DFT results

[DFT (r2SCAN)] amorphous Ga-Zn oxide (Ga:Zn = 1:5), O atom (of a hydroxyl; neighbours Zn at 2.06 Å (which has 5 O), Zn at 2.07 Å (4 O), Zn at 2.10 Å (3 O); H at 0.970 Å; 0.97 Å from the defect) at interstitial H (charge -1; as a hydroxyl; nearest metals Zn at 2.3 Å, Zn at 2.3 Å, Zn at 2.4 Å, Zn at 2.4 Å and Zn at 2.5 Å) (remark: such values missed their lab check; a learned potential made the glass; it may ionize in a larger cell; metals trap two of the electrons, and in HSE06 such forms are almost never as stable as charge +1; includes a lasting rearrangement of the glass): ¹⁷O quadrupole coupling C_Q (eQV_zz/h) = -5.29 MHz, EFG tensor asymmetry = 0.64
[HSE06 on r²SCAN geometries] amorphous 2:1:3 indium-gallium-zinc oxide, O atom (bonded to 1 In and 3 Zn at 1.95 to 2.25 Å), quenched, defect-free, sample ID 7 (remark: such values missed their lab check; a learned potential made the glass): ¹⁷O quadrupole coupling C_Q (eQV_zz/h) = 2.13 MHz
[HSE06 on r²SCAN geometries] amorphous Ga-Zn oxide (Ga:Zn = 1:1), O atom (bonded to 1 Ga and 2 Zn; 3.22 Å from the defect) at an O vacancy (charge +2; the missing O was bonded to 2 Ga and 1 Zn; nearest metals Zn at 1.5 Å, Ga at 2.1 Å, Ga at 2.9 Å, Zn at 3.1 Å and Ga at 3.3 Å) (remark: such values missed their lab check; a learned potential made the glass; includes a lasting rearrangement of the glass): ¹⁷O quadrupole coupling C_Q (eQV_zz/h) = 5.08 MHz
[DFT (r2SCAN)] a-InZnO (In:Zn = 1:5), O atom (bonded to 4 Zn; 2.67 Å from the defect) at interstitial H (charge -1; as a hydroxyl; nearest metals Zn at 2.4 Å, Zn at 2.4 Å, Zn at 2.4 Å, Zn at 2.6 Å and Zn at 2.7 Å) (remark: such values missed their lab check; a learned potential made the glass; metals trap two of the electrons, and in HSE06 such forms are almost never as stable as charge +1; includes a lasting rearrangement of the glass): ¹⁷O quadrupole coupling C_Q (eQV_zz/h) = 0.84 MHz, EFG tensor asymmetry = 0.73